Crystal & Case & Theory & Remark & Initial-state In 1s binding-energy shift (relative to its element's mean in the defect-free film) [eV] & Initial-state In 1s binding-energy shift (relative to the same atom without the defect) [eV] \\
\hline
amorphous InGaZnO4 (cooled at 270 K/ps) & In atom (bonded to 6 O; 3.09 Å from the defect) at interstitial H (charge -1; as H on metal; nearest metals Ga at 1.6 Å, Zn at 2.3 Å, Zn at 2.5 Å, In at 3.1 Å and Ga at 3.1 Å) & DFT (r2SCAN) & not checked against measurements; a learned potential made the glass; usually not the lowest form at this charge; without the cell's charged background, about 0.2 eV higher per unit of positive charge; with the core hole its sign may differ & -0.42 & -0.06 \\